Computed values

Calculations on Co6InZn5 (space group P2/m, monoclinic) with r2SCAN yield a crystal density of 8.60 g/cm3, an energy relative to competing phases of 113 meV atom⁻¹, an energy of cohesion of 3.12 eV atom⁻¹ and a density of states at the Fermi level of 0.33 per eV per atom.